DFT results

beta-SeO2 [Pmc21], -1.6% biaxial strain in the (001) plane
functional: HSE06+D3(BJ)
computed smallest direct gap: 5.589 eV
energy relative to the unstrained cell: 2.353 meV/atom
mean in-plane stress, positive in tension: -1.716 GPa